Calculated properties

Task: estimate the r2SCAN result for PdF2-type F2Mg.
Answer: theoretical density 3.44 g cm⁻³, energy relative to competing phases 57 meV per atom and cohesion energy 4.93 eV per atom
Measurements on F2Mg (P42/mnm) find a density of 3.17 g/cm³ (ceramic, hot-pressed) and a cohesive energy of 4.91 eV per atom (heats of formation).

Q: What does r²SCAN+U give for Ca3Cr2Si3O12 in Ia-3d?
A: The theoretical density is 3.84 g cm⁻³ and the energy relative to competing phases is -31 meV per atom.
Experimentally, it has a density of 3.9 g/cm³ (garnet).

Task: estimate the r²SCAN+rVV10 result for HgO3Sr2 in R-3m, No. 166.
Answer: theoretical density 6.28 g cm⁻³, energy relative to competing phases 7 meV per atom and cohesion energy 4.45 eV per atom

Q: What does r²SCAN+rVV10 give for ordered MgSn0.5Si0.5P2 in Pc, No. 7?
A: The theoretical density is 2.91 g cm⁻³, the energy relative to competing phases is 3 meV per atom and the cohesion energy is 3.72 eV per atom.

Task: estimate the revTPSS result for BaCuAs in P213.
Answer: theoretical density 6.22 g cm⁻³

Task: estimate the HSE06 result for GeMgNd2O6 in P21/c, No. 14.
Answer: theoretical density 6.96 g cm⁻³ and energy relative to competing phases -2 meV per atom

Task: estimate the r²SCAN+rVV10 result for Li3Rh4AgCd4Sn4 in P-43m.
Answer: theoretical density 9.08 g cm⁻³, energy relative to competing phases 54 meV per atom, cohesion energy 3.49 eV per atom and N(EF) 0.43 per eV per atom

Q: What does r2SCAN give for O9Rh2Te3 in Cc, No. 9?
A: The theoretical density is 6.72 g cm⁻³, the energy relative to competing phases is 52 meV per atom and the cohesion energy is 4.04 eV per atom.

Q: What does r2SCAN give for ordered MnCoNiSn0.5Ge0.5 in Pmmm, No. 47?
A: The theoretical density is 8.76 g cm⁻³, the energy relative to competing phases is 6 meV per atom, the cohesion energy is 4.30 eV per atom and the N(EF) is 0.30 per eV per atom.

Task: estimate the r2SCAN result for BrClCs2F4Te in P-1, No. 2.
Answer: theoretical density 3.78 g cm⁻³ and cohesion energy 3.32 eV per atom

Task: estimate the r2SCAN result for C5ScV5 in P2/m, No. 10.
Answer: theoretical density 5.29 g cm⁻³, energy relative to competing phases 37 meV per atom, cohesion energy 6.57 eV per atom and N(EF) 0.38 per eV per atom

Q: What does r2SCAN give for O2Pb in P4/nmm, No. 129?
A: The theoretical density is 7.35 g cm⁻³, the energy relative to competing phases is 492 meV per atom and the cohesion energy is 3.30 eV per atom.
As measured, O2Pb (P42/mnm) has a cohesive energy of 970.7 kJ/mol (standard enthalpy of atomisation at 298 K). As measured, O2Pb (tetragonal, P42/mnm) has a density of 9.37 g/cm³.

Task: estimate the r²SCAN+rVV10 result for CsLi2Zn10Al3 in P-62m.
Answer: theoretical density 5.04 g cm⁻³, energy relative to competing phases 54 meV per atom, cohesion energy 2.05 eV per atom and N(EF) 0.14 per eV per atom

Task: estimate the r2SCAN result for HfMoPbTa in C2/m, No. 12.
Answer: theoretical density 12.94 g cm⁻³, cohesion energy 5.78 eV per atom and N(EF) 0.821 per eV per atom

Q: What does r2SCAN give for As2CsGe2Rh2Ru2Sr in P-4m2, No. 115?
A: The theoretical density is 7.02 g cm⁻³, the energy relative to competing phases is 11 meV per atom, the cohesion energy is 4.63 eV per atom and the N(EF) is 0.35 per eV per atom.

Task: estimate the r2SCAN result for BiO6Sc3 in Ia-3, No. 206.
Answer: theoretical density 5.57 g cm⁻³, energy relative to competing phases 91 meV per atom and cohesion energy 6.26 eV per atom